DFT results

Within r²SCAN, Cs$_{2}$BaPu$_{2}$O$_{7}$ (I4/mmm) is found to have an electron effective mass m* of 25.00 m_e.

Within r²SCAN, BaSrYNbO$_{6}$ (P222) is found to have an electron effective mass m* of 0.88 m_e.

Sn$_{2}$P$_{5}$O$_{15}$ (Pc) was studied in r²SCAN, where its electron effective mass m* equals 24.00 m_e.

Within r2SCAN+rVV10, ordered RbI$_{0.25}$Br$_{0.75}$ (I4/mmm) is found to have an electron effective mass m* of 0.38 m_e.

Within r²SCAN, Ag2Ga2TeS3 (C2) is found to have an electron effective mass m* of 0.17 m_e.

Tm$_{3}$InS$_{6}$ (Pnnm) was studied in r²SCAN, where its electron effective mass m* equals 0.54 m_e.

Within r²SCAN, MgPaF6 (I4/m) is found to have an electron effective mass m* of 26.00 m_e.

Within r2SCAN+U+rVV10, KMnVBr6 (C2/c) is found to have an electron effective mass m* of 7.80 m_e.